Calculated properties

r²SCAN+rVV10 predicts that magnesite (magnesium carbonate) (space group No. 167) has a formation energy per atom of -2.27 eV/atom. In the lab, it shows a formation enthalpy of -266 kcal/mol, or -2.31 eV/atom (298 K).

r2SCAN predicts that the (11-20) surface of BaCu2Si (space group P63/mmc) has a vacuum work function of 2.79 eV.

LDA predicts that PtPb (space group P63/mmc) has a bulk modulus B of 124 GPa.

r²SCAN+U gives Ti2Ta2O9 (titanium tantalum oxide) (space group No. 65) a formation energy per atom of -3.23 eV/atom.

r2SCAN gives the delta′-niobium nitride (20-21) surface a vacuum work function of 3.67 eV. In experiments on NbN (phase not stated), the work function is 3.92 eV.

r2SCAN predicts that a neutral oxygen vacancy in Ba3SrHf4O12 (barium strontium hafnium oxide) (space group No. 229) has a vacancy-induced change in total magnetic moment of 0.00 μ_B.

r2SCAN gives Cu16Ta3Nb12WO48 (space group No. 8) a formation energy per atom of -2.14 eV/atom.

r²SCAN+rVV10 predicts that Cs3BiSe3 (cesium bismuth selenide) (space group No. 198) has a shear modulus of 6 GPa and a Young's modulus of 15 GPa.